When the sulfur-titanium pair (S(N)–Ti(Al)) in AlN (aluminum nitride) (charge 0, spin 1, about C3v symmetry, nucleus: Al with 4 N at 1.89 to 1.93 Å, 4.35 Å from the atom with the most spin) is calculated with r²SCAN on HSE06 geometries (remark: the isotropic part lacks core polarization), the isotropic ²⁷Al hyperfine coupling a is -1.65 MHz and the axial ²⁷Al hyperfine coupling b (A∥ = a + 2b) is -0.01 MHz.

We ran DD-PBE0 on HSE06 geometries on Nb on Al's site in alpha-Al2O3 [R-3c] (charge -1, spin 3/2, about C3 symmetry, nucleus: Al with 6 O at 1.79 to 2.01 Å, 3.24 Å from the atom with the most spin, mean of 3 alike) (remark: the isotropic part lacks core polarization) and found that its isotropic ²⁷Al hyperfine coupling a is 4.29 MHz and its axial ²⁷Al hyperfine coupling b (A∥ = a + 2b) is 0.51 MHz.